Formula  System  Functional  Remark  Result
an adlayer of CO on Al-terminated Ni2Al3(10-11)  1.21 nm² cell  optB88-vdW//rev-vdW-DF2  not checked against measurements  E_ads per adsorbate at 0.8 nm⁻² (average, negative = bound) -1.44 eV; E_ads per adsorbate at 4.1 nm⁻² (average, negative = bound) -1.17 eV; E_ads per adsorbate at 5.8 nm⁻² (average, negative = bound) -1.10 eV; E_ads per adsorbate at 9.9 nm⁻² (average, negative = bound) -0.87 eV; E_ads per adsorbate at 12.4 nm⁻² (average, negative = bound) -0.77 eV
an adlayer of C2H4 on Rh(100)  1.16 nm² cell  optB88-vdW//rev-vdW-DF2  -  E_ads per adsorbate at 6.0 nm⁻² (average, negative = bound) -1.10 eV; E_ads per adsorbate at 6.9 nm⁻² (average, negative = bound) -0.88 eV
adlayer of AlCl on Al-terminated D023-ZrAl₃(110)  1.47 nm² surface supercell  r²SCAN+rVV10//rev-vdW-DF2  not checked against measurements  E_ads per adsorbate at 0.7 nm⁻² (average, negative = bound) -2.24 eV; E_ads per adsorbate at 2.7 nm⁻² (average, negative = bound) -2.46 eV; E_ads per adsorbate at 4.1 nm⁻² (average, negative = bound) -2.46 eV; E_ads per adsorbate at 5.4 nm⁻² (average, negative = bound) -2.47 eV; E_ads per adsorbate at 6.8 nm⁻² (average, negative = bound) -2.41 eV; E_ads per adsorbate at 8.2 nm⁻² (average, negative = bound) -2.36 eV
adlayer of CO on Al/Cu-terminated θ-CuAl₂(101)  1.41 nm² surface supercell  RPBE//rev-vdW-DF2  not checked against measurements; at best metastable in rev-vdW-DF2; a forced packing, past saturation  E_ads per adsorbate at 15.6 nm⁻² (average, negative = bound) 0.12 eV